Computed values

According to HSE06+D3(BJ), C₇H₈N₄Te (P2₁, No. 4) has a calculated Eg (direct) of 2.292 eV.
At the HSE06+D3 level, CS₂ (Cmce, No. 64) shows a calculated Eg (direct) of 4.254 eV and a hole effective mass (harmonic mean over directions) of 1.601 m_e.
At the DD-r²SCANH level, Zn₂HgSe₃ (P1, No. 1) shows a calculated Eg (direct) of 1.353 eV.
According to HSE06, Mg₄ZnHgAs₄ (P3m1, No. 156) (uniaxial [0001] strain of -4.5%, laterally clamped) has a calculated Eg (direct) of 0.917 eV, a median optical transition energy E_med of 4.162 eV, a strain energy per atom of 15.13 meV per atom and an axial stress under uniaxial loading (tensile positive) of -5.315 GPa.
According to B3LYP, C₄H₇BrClNS₂ (Cc, No. 9) (at a pressure of 2 GPa) has a calculated Eg (direct) of 3.948 eV.
According to PBEsol+U, AuScO₂ (R3̄m, No. 166) has a calculated Eg (direct) of 1.794 eV.
At the HSE06@PBE level, KLiSn₄Cl₁₀ (I422, No. 97) (at a pressure of 4.5 GPa) shows a calculated Eg (direct) of 3.564 eV.
According to HSE06+D3, C2H6Cl2STe (P21) has a calculated Eg (direct) of 3.419 eV.
At the r²SCAN+D3(BJ)-ATM level, C₆H₂B₂Cl₂O₄ (P1̄, No. 2) (at a pressure of 6 GPa) shows a calculated Eg (direct) of 3.539 eV.
According to HSE06, LiCaLuF₆ (P3, No. 143) (-0.8% strain applied along the [11̄00] axis) has a calculated Eg (direct) of 10.29 eV.
According to HSE06, Ag₃PO₄ (P4̄3m, No. 215) has a calculated Eg (direct) of 2.891 eV.
According to HSE06, TlNbOBr4 (C2) (-0.8% biaxial strain in the (010) plane) has a calculated Eg (direct) of 2.102 eV.
At the WC level, MgCd₆ZnS₈ (P4̄2m, No. 111) (at a pressure of 4 GPa) shows a calculated Eg (direct) of 1.413 eV.
According to ωB97X, SrHOBr (P6₃mc, No. 186) (cell parameters taken from SrHOCl) has a calculated Eg (direct) of 10.66 eV.
At the HSE06+D3(BJ) level, C₂₁H₁₂OSe₂ (P2/c, No. 13) (remark: doubtful: the cells may differ in a second way, such as a distortion that only some of them made, so their differences needn't come from the stated change) shows a calculated Eg (direct) of 1.786 eV.
According to PBEsol+D3(BJ), ordered Si₀.₃₇₅Ge₀.₆₂₅O₂ (P1, No. 1) has a calculated Eg (direct) of 4.079 eV.
According to r²SCAN+D3(BJ), C₃H₉ClPb (P2₁/m, No. 11) (at a pressure of 4 GPa) has a calculated Eg (direct) of 4.332 eV.
According to HSE06, Ca2LaNbO6 (C2/m) has a calculated Eg (direct) of 4.776 eV and a hole effective mass (harmonic mean over directions) of 2.232 m_e.
According to LDA, C2H6Hg (P21/c) has a calculated Eg (direct) of 4.110 eV.
According to HSE12, La₃MnAlS₇ (P6₃, No. 173) (without spin polarization) has a calculated Eg (direct) of 0.632 eV.
According to HSE06, In₂Ga₂AlSb₅ (C222₁, No. 20) (+1% isotropic strain within the (001) plane) has a calculated Eg (direct) of 0.599 eV.
At the QSGW level, ilmenite-type CdSnO₃ shows a calculated Eg (direct) of 3.826 eV. Experimentally, it has a band gap of 3.07 eV (ilmenite).
According to HSE12s, wurtzite BeO (P63mc) (-3.6% uniaxial strain along [1-100]) has a calculated Eg (direct) of 10.13 eV. In the lab, unstrained BeO (wurtzite, P63mc) shows a band gap of 10.5 eV (approximate value).
According to DD-PBE0, C26H18Se2 (P-1) has a calculated Eg (direct) of 3.725 eV.
According to rev-vdW-DF2, Li4Pb2S5O (Cm) has a calculated Eg (direct) of 0.450 eV.
At the HSE06 level, In₄Ga₂AlAs₇ (C2, No. 5) (-0.8% isotropic strain within the (001) plane) shows a calculated Eg (direct) of 0.978 eV, a strain energy per atom of 1.241 meV per atom and a mean in-plane stress (negative in compression) of -1.034 GPa.
At the PBEsol level, CaZrNb₂O₈ (I4̄m2, No. 119) (sheared by +3% between the [110] and [001] axes) shows a calculated Eg (direct) of 3.201 eV.
At the HSE06+D3 level, C₂MgN₂Se₂ (P2₁/c, No. 14) (at a pressure of 3 GPa) shows a calculated Eg (direct) of 3.840 eV.
At the MS1 level, C₅H₄F₂OS₂ (C2/c, No. 15) shows a calculated Eg (direct) of 3.831 eV.
At the evGW0@r²SCAN level, C₆Br₄O₆Ru₂ (C2/m, No. 12) (at a pressure of 8 GPa) shows a calculated Eg (direct) of 4.585 eV.
At the SOGGA11 level, C₆H₄N₂Se (P2₁/c, No. 14) (at a pressure of 6 GPa) shows a calculated Eg (direct) of 3.010 eV.
At the HSE06 level, MgGa₂HfO₆ (R3, No. 146) (+3% strain applied along the [0001] axis) shows a calculated Eg (direct) of 5.200 eV, a strain energy per atom of 6.899 meV per atom and an axial stress under uniaxial loading (tensile positive) of 7.193 GPa.